Calculated properties

According to r2SCAN+U shifted to the HSE06 gap, tetragonal CrCsF3 (space group I4/mcm, No. 140) has a direct optical absorption onset E_onset at 1 μm⁻¹ of 4.42 eV, a calculated blueshift of the absorption onset from the bandgap of 0.04 eV, a direct optical absorption onset E_onset at 10 μm⁻¹ of 4.63 eV, an absorption coefficient at 589 nm from direct transitions of 0.00 per μm and a maximum theoretical PV efficiency for a 0.5-micrometer-thick absorber (direct absorption only) of 0.0 %.
At the r2SCAN+U+rVV10 shifted to the HSE06 gap level, monoclinic FeTlRbBr4 (space group P21, No. 4) shows a direct optical absorption onset E_onset at 1 μm⁻¹ of 3.78 eV, a calculated blueshift of the absorption onset from the bandgap of 0.36 eV, a direct optical absorption onset E_onset at 10 μm⁻¹ of 4.86 eV, an absorption coefficient at 589 nm from direct transitions of 0.00 per μm and a maximum theoretical PV efficiency for a 0.5-micrometer-thick absorber (direct absorption only) of 0.6 %.
According to r2SCAN+rVV10 shifted to the HSE06 gap, rhombohedral LaNaS2 (space group R-3m, No. 166) has a direct optical absorption onset E_onset at 1 μm⁻¹ of 3.81 eV, a calculated blueshift of the absorption onset from the bandgap of 0.48 eV, a direct optical absorption onset E_onset at 10 μm⁻¹ of 3.85 eV, an absorption coefficient at 589 nm from direct transitions of 0.00 per μm and a maximum theoretical PV efficiency for a 0.5-micrometer-thick absorber (direct absorption only) of 0.2 %.
According to r2SCAN+U shifted to the HSE06 gap, trigonal NiGeTeO6 (space group P-31c, No. 163) has a direct optical absorption onset E_onset at 1 μm⁻¹ of 4.51 eV, a calculated blueshift of the absorption onset from the bandgap of 0.46 eV, a direct optical absorption onset E_onset at 10 μm⁻¹ of 5.26 eV, an absorption coefficient at 589 nm from direct transitions of 0.00 per μm and a maximum theoretical PV efficiency for a 0.5-micrometer-thick absorber (direct absorption only) of 0.0 %.
According to r2SCAN+rVV10 shifted to the HSE06 gap, orthorhombic BiCs3O4 (space group Imm2, No. 44) has a direct optical absorption onset E_onset at 1 μm⁻¹ of 3.70 eV, a calculated blueshift of the absorption onset from the bandgap of 0.06 eV, a direct optical absorption onset E_onset at 10 μm⁻¹ of 4.03 eV, an absorption coefficient at 589 nm from direct transitions of 0.00 per μm and a maximum theoretical PV efficiency for a 0.5-micrometer-thick absorber (direct absorption only) of 0.6 %.
According to r2SCAN+rVV10 shifted to the HSE06 gap, rhombohedral Ca7SBr12 (space group R-3, No. 148) has a direct optical absorption onset E_onset at 1 μm⁻¹ of 5.68 eV, a calculated blueshift of the absorption onset from the bandgap of 0.21 eV, a direct optical absorption onset E_onset at 10 μm⁻¹ of 5.97 eV, an absorption coefficient at 589 nm from direct transitions of 0.00 per μm and a maximum theoretical PV efficiency for a 0.5-micrometer-thick absorber (direct absorption only) of 0.0 %.
According to r2SCAN+rVV10 shifted to the HSE06 gap, monoclinic MoO2(OH)2·H2O (space group Pc, No. 7) has a direct optical absorption onset E_onset at 1 μm⁻¹ of 4.50 eV, a calculated blueshift of the absorption onset from the bandgap of 0.56 eV, a direct optical absorption onset E_onset at 10 μm⁻¹ of 4.99 eV, an absorption coefficient at 589 nm from direct transitions of 0.00 per μm and a maximum theoretical PV efficiency for a 0.5-micrometer-thick absorber (direct absorption only) of 0.0 %.
According to r2SCAN shifted to the HSE06 gap, monoclinic MoAcO4Br (space group C2/m, No. 12) has a direct optical absorption onset E_onset at 1 μm⁻¹ of 4.10 eV, a calculated blueshift of the absorption onset from the bandgap of 0.71 eV, a direct optical absorption onset E_onset at 10 μm⁻¹ of 4.73 eV, an absorption coefficient at 589 nm from direct transitions of 0.00 per μm and a maximum theoretical PV efficiency for a 0.5-micrometer-thick absorber (direct absorption only) of 0.1 %.